formula & space group & functional & density of states within about 0.2 eV of the Fermi energy [states/eV per atom] & ⟨vF⟩ [10⁵ m/s] & spin polarization near EF [%] & largest local spin magnetic moment μ_spin [μ_B] \\
\hline
Fe-Co-Ni compound Fe₂CoNi & P4/mmm & DFT-PBE & 0.998 & 3.101 & -61.25 & 2.600 \\